Calculated properties

cubic gallium(III) arsenide, defect pair of a Si-for-Ga substitution and a Ga vacancy (SiGa–VGa), charge -1, spin 1/2, about C1 symmetry, nucleus: As with 4 Ga at 2.45 to 2.47 Å, 4.09 Å from the atom with the most spin by PBEsol on HSE06 geometries (remark: the isotropic part lacks core polarization; in a test radical the isotropic part was over 25% off the all-electron value) => A$_{iso}$(⁷⁵As) 14.6 MHz, b(⁷⁵As) (anisotropic hf term, A∥ = a + 2b) 12.2 MHz